formula, system, theory, remark, result
In in place of Al at the 180° domain wall on (21-30) in wurtzite AlN, "an IDB* with a kink every 2½ cells, whose step moves those kinks, charge 0, one defect per 82 Å² of wall", r2SCAN on r2SCAN+rVV10 geometries, not checked against measurements, domain-wall binding energy of the defect (positive = bound) 0.023 eV; unsigned energy difference of the defect between the two domains 0.000 eV
proton bound to O at the 180° domain wall on (100) in tetragonal PbTiO3, "strained to match SrTiO3 in a and b, defect carrying charge +1 at (0.5, 0, 0.5) in units of the non-polar parent's lattice vectors, sheet density of one defect per 65 Å² of wall", r2SCAN+rVV10, "not checked against measurements; uncorrected for its images' field, which can attract the wall", domain-wall binding energy of the defect (positive = bound) 0.237 eV; unsigned energy difference of the defect between the two domains 0.001 eV
Y_Hf–V_O pair at the 180° domain wall lying in the (010) plane of the polar o-phase (Pca2₁) of Hf0.5Zr0.5O2, "tetragonal pattern preserved, polar layers aligned, layered cation ordering along c, charge state +1, defect at (0, 0, 0) and (-0.25, -0.25, 0.25) in the nonpolar parent cell, 3-fold coordinated O site, one defect per 53 Å² of wall area", r2SCAN+rVV10, "not checked against measurements; the wall slides freely from some places; uncorrected for its images' field, which can attract the wall", domain-wall binding energy of the defect (positive = bound) 1.211 eV
Y_Zr–V_O pair at the 180° domain wall lying in the (100) plane of the polar o-phase (Pca2₁) of ZrO2, "tetragonal distortion in phase across the boundary, polar layers not offset, net charge +1, pair at nonpolar parent coordinates (0, 0, 0) and (0.25, -0.25, 0.25), O site of coordination number 3, 51 Å² of boundary per pair", HSE06 on r2SCAN+rVV10 geometries, "not checked against measurements; the defect changes its form as the wall passes; a layer can be half reversed, so the wall's places are only nominal; the wall slides freely from some places; the fixed cell favours places midway through a step; the wall is held partway through a step, so it depends on the defects' spacing; uncorrected for its images' field, which can attract the wall", domain-wall binding energy of the defect (positive = bound) 0.404 eV